PBEsol (partly with r²SCAN force constants) + T-matrix and Boltzmann transport run on w-aluminum nitride, point defect Ir_{Al}, orientation-averaged, defect charge -1, spin moment 3 μB, concentration 1·10²⁰ cm⁻³, neglecting scattering by free electrons and holes (remark: the same calculation in r2SCAN missed its lab check on dopants that give free carriers; the defect's scattering is probably a little low; leaves out scattering by the defect's spin or reorientation) finished: κ_lat at 300 K with the defect modeled as a pure force-constant perturbation = 143 W/m-K
HSE06 (partly with r²SCAN force constants) + T-matrix and Boltzmann transport run on 4H-silicon carbide, point defect Ag_{Si}, 4H, Si(h) site, charge state -1, 2 unpaired electrons, free-carrier scattering neglected, directionally averaged (remark: the same calculation in r2SCAN missed its lab check on dopants that give free carriers; the defect's scattering is probably a little low; leaves out scattering by the defect's spin or reorientation; may not be converged in the phonon mesh; rough, as it's largely extrapolated to long waves; rough, as its electronic state depends on the k-points; the force constants are rough) finished: κL at 300 K with 1 × 10²¹ defects/cm³ = 37.4 W/m-K